First-principles data

r²SCAN-D4//ωB97X-D3(BJ) run on the gas-phase dissociation TiCp(NH2)2 → Ti(NH2)2 + Cp (remark: not checked against measurements) finished: BDE at 0 K = 4.10 eV
ωB97M-V//ωB97X-D3(BJ) run on polar dissociation of an isolated SnH3(NCO) molecule to SnH2(NCO)⁺ and H⁻ by electron impact (remark: not checked against measurements) finished: 0 K thermochemical limit for the reaction = 10.15 eV
detailed balance with unit sticking on r²SCAN+rVV10//rev-vdW-DF2 run on CH3Cl* on Si-terminated TaSi2(10-12) (remark: the same calculation in rev-vdW-DF2 missed its lab check on binding energies) finished: log10 of the desorption rate constant in s⁻¹ at 200 °C = 11.7, log10 of the desorption rate constant in s⁻¹ at 300 °C = 12.3, log10 of the desorption rate constant in s⁻¹ at 400 °C = 12.7
a collision-limit estimate on r²SCAN-D4//PBE0-D3(BJ) run on gas-phase reaction PdMe2(tmeda) → PdMe2 + tmeda, tmeda: tetramethylethylenediamine (remark: not checked against measurements) finished: log10(k∞,max/s⁻¹) at 200 °C = 1.1, log10(k∞,max/s⁻¹) at 300 °C = 4.3, log10(k∞,max/s⁻¹) at 400 °C = 6.6
RPBE//rev-vdW-DF2 run on cyclo[CH(SiI2)CHCHCHCH]* → cyclo[CH(SiI)CHCHCHCH]* + I* on the Si-terminated (111) surface of NiSi2 (remark: not checked against measurements) finished: reaction energy for separately adsorbed reactants and products = -0.17 eV
r²SCAN on r²SCAN+rVV10 geometries run on bare TiN(100), N atom (bonded to 2 C, and to Ti of the surface) of intact adsorbed imidazole, coverage 0.86 per nm² finished: ground-state q_Bader(N) = -1.32 e
r²SCAN+rVV10 on rev-vdW-DF2 geometries run on (110) face of bare tungsten, ordered monolayer of the alcohol C18H38O (R-OH → RO* + ½ H2, R = octadecyl), 1-molecule cell, 3.54 molecules/nm² (remark: not checked against measurements) finished: reaction energy per molecule relative to the uncoated surface and gas-phase molecules (negative = favorable) = -3.23 eV, substrate workfunction (WF) before SAM deposition = 5.02 eV
PBEsol run on Si(100)-(2×1), with one H on each dimer atom, band of the antisymmetric C-H stretch of CH3 bonded to C (2 modes per cell) at the reacting site after the step Si-H* + Si(nPr)(OMe)3 → Si-Si(nPr)(OMe)2* + MeOH, 1.2 nm² cell (remark: the product may have lower forms) finished: bond length averaged over the stretching bonds = 1.104 Å
RPBE//rev-vdW-DF2 run on the reaction AlCl2* + CoCl2* → AlCl3* + CoCl* on Al/Co-terminated CoAl(110) (remark: this method puts whole depositions too far uphill; the program warned about an electronic state) finished: reaction energy for separately adsorbed reactants and products = -0.52 eV
ωB97M-V//ωB97X-D3(BJ) run on protolytic ligand substitution of TiI4(g) with CH3CH(CH3)OH(g) that produces Ti(CH3CH(CH3)O)I3(g) and releases HI(g) (remark: this method missed its lab check on transition metals' reaction enthalpies) finished: ΔH of reaction at 298 K = -46.3 kJ/mol, Δ_rG(100 °C, 1 bar) = -46.4 kJ/mol, Δ_rG(200 °C, 1 bar) = -46.0 kJ/mol, Δ_rG(300 °C, 1 bar) = -45.7 kJ/mol, Δ_rG(400 °C, 1 bar) = -45.4 kJ/mol
HSE06 (relaxed in HSE06) run on interstitial H in amorphous In-Ga-Zn oxide (In:Ga:Zn = 5:1:6), 162-atom sample no. 1, Fermi level at the conduction band minimum, against ½H2 (remark: a learned potential made the glass; the activation energy is too high, to judge by measurements) finished: formation plus migration energy for long-range diffusion, from the lowest-energy site, charge state +1 = -0.05 eV
ωB97M-V//ωB97X-D3(BJ) run on the gas-phase reaction CoCp(CO) + SiH(OSiH3)3 → CoH(Si(OSiH3)3)Cp(CO), second reactant: a molecular model of a hydride; surface modeled: silica (remark: not checked against measurements; the bond is only partly broken in the product) finished: ΔH of reaction at 298 K = -82.0 kJ/mol, Δ_rG(100 °C, 1 bar) = -1.4 kJ/mol, Δ_rG(200 °C, 1 bar) = 20.3 kJ/mol, Δ_rG(300 °C, 1 bar) = 41.8 kJ/mol, Δ_rG(400 °C, 1 bar) = 63.2 kJ/mol
PBEsol ΔSCF on r²SCAN+rVV10 geometries run on gaseous bis(cyclopentadienyl)dihydridotungsten (WCp2H2), C atom (bonded to H, 2 C and W; one of 10 alike), free molecule (remark: its lab check passed, but lacked some of these elements) finished: C 1s core-electron binding energy (CEBE) relative to vacuum after calibration to a single measured line = 290.29 eV, C 1s BE shift from C with 4 bonded H neighbors in CH4 vapor = -0.55 eV
B3LYP-D4/C-PCM run on first transition state in the aqueous cleavage of the Si-O bond of Si(OH)3-OSi(OH)3 (a cluster model of SiO2) by acid hydrolysis with H3O⁺, 1 further explicit water, etchant at 1 mol/L, associative path; at this point: Si-O forms and H transfer finished: r(Si–O_leaving) = 1.790 Å, imaginary frequency magnitude = 428 cm-1, d(Si–O) of the forming bond = 2.033 Å, entering group–reaction centre–leaving group angle = 179 degrees
PBE0-D3(BJ)/SMD//B3LYP-D4 run on the aqueous cleavage of the Si-O bond of Si(OH)3-OH by OH⁻, 3 further explicit waters, etchant at 1 mol/L, associative path (remark: this method missed its lab check; the change with temperature is unreliable) finished: per-bond log10 TST rate (rate in s⁻¹) for 1 M etchant at T = 80 °C = 4.5
CCSD(T)//ωB97X-D3(BJ) run on unimolecular decomposition of AlHF2(g) to AlHF(g) and F(g) (remark: not checked against measurements) finished: BDE at 0 K = 6.83 eV